Computed values

Crystal  Case  Functional  Remark  Result
O vacancy next to 2 substitutional N on 2 neighboring O sites, near the interface of amorphous Al<sub>2</sub>O<sub>3</sub> on amorphous InGaZnO<sub>4</sub>  a-Al<sub>2</sub>O<sub>3</sub> side of interface 1, d = 0.6 Å  DFT-r2SCAN  one site in one model; a metastable level in HSE06; a nearby site is lower; a lower state of another sort isn't counted; the defect moves or rebonds away from this site; includes a wider rearrangement of the stack; the same calculation in HSE06 missed its lab check  +4/+3 CTL referenced to the VBM of amorphous InGaZnO<sub>4</sub> 1.45 eV
an O vacancy near the interface of amorphous SiO2 on amorphous InGaZnO4 (model 2)  0.5 Å into the amorphous SiO2 from interface 2, at a site bonded to 1 Si + 2 Zn  HISS  one site in one model; a metastable level in HSE06; includes a wider rearrangement of the stack; the same calculation in HSE06 missed its lab check  +1/0 CTL referenced to the VBM of amorphous InGaZnO<sub>4</sub> 2.92 eV